First-principles data

Task: estimate the PBE result for monoclinic WMoO6 (space group P2_1/m) (P21/m-ordered, unlike-pair fraction 33%) (remark: doubtful: it includes the strain energy of another functional's geometry).
Answer: formation enthalpy -2.01 eV atom⁻¹

Q: What does revPBE give for Zr3Fe6Sn2C (space group P-3m1) (remark: doubtful: it includes the strain energy of another functional's geometry)?
A: The formation enthalpy is 0.32 eV atom⁻¹.

Task: estimate the r2SCAN result for trigonal CdHgCa2S4 (space group P3m1).
Answer: formation enthalpy -1.32 eV atom⁻¹

Q: What does PBE give for monoclinic Y2InVO7 (space group Cm)?
A: The formation enthalpy is -2.76 eV atom⁻¹.

Task: estimate the PET-OMat-S+D3(BJ) (machine-learned potential) result for AlB3Sb4 (space group P-6m2) (remark: doubtful: it relaxed to a cell whose proportions differ from the given one's by over 8%).
Answer: formation enthalpy 1.02 eV atom⁻¹

Q: What does rVV10 give for trigonal TaSi4C3Ge2 (space group P3m1)?
A: The formation enthalpy is 0.13 eV atom⁻¹.

Task: estimate the rVV10 result for monoclinic In4Sb2STe8 (space group C2/m).
Answer: formation enthalpy -0.23 eV atom⁻¹

Task: estimate the PET-OMAD-S (machine-learned potential) result for trigonal WSn2S6 (space group P-3m1) (remark: doubtful: it includes the strain energy of another functional's geometry).
Answer: formation enthalpy -0.40 eV atom⁻¹

Q: What does PET-MAD-S 1.6 (machine-learned potential) give for rhombohedral InAlN2 (space group R3m)?
A: The formation enthalpy is -0.76 eV atom⁻¹.

Task: estimate the PBE result for monoclinic NaLaZr2O6 (space group Cm) (remark: doubtful: it includes the strain energy of another functional's geometry).
Answer: formation enthalpy -3.21 eV atom⁻¹

Q: What does PBEsol give for orthorhombic MgCuPBr (space group Pmm2)?
A: The formation enthalpy is -0.41 eV atom⁻¹.

Q: What does r2SCAN give for tetragonal CaNi2As2 (space group I4/mmm) (remark: doubtful: it includes the strain energy of another functional's geometry)?
A: The formation enthalpy is -0.72 eV atom⁻¹.